Crystal  Space group  Method  ΔHf [eV per atom]
Ca2Cu6P5  I4/mmm, tetragonal  r²SCAN+rVV10  -0.56
Sn3SbSe6  P21/m, monoclinic  r²SCAN+rVV10  -0.37